alpha-Al<sub>2</sub>O<sub>3</sub> [R-3c], ruthenium at an interstitial site, charge +1, spin 1/2, about Ci symmetry, nucleus: Ru with 6 O at 2.08 to 2.23 Å and 2 Al at 2.23 to 2.24 Å, part of the defect and with the most spin / HSE06 (remark: not checked against measurements; the sign means little, as η is near 1) / ¹⁰¹Ru NQCC (eQV_zz/h): -121 MHz / η<sub>EFG</sub>: 1
rutile TiO<sub>2</sub>, ruthenium-on-titanium substitution, charge +2, spin 1, about C2 symmetry, nucleus: Ru with 6 O at 1.80 to 2.07 Å, part of the defect and with the most spin / HSE06 (remark: not checked against measurements) / ¹⁰¹Ru NQCC (eQV_zz/h): 136 MHz / η<sub>EFG</sub>: 0.61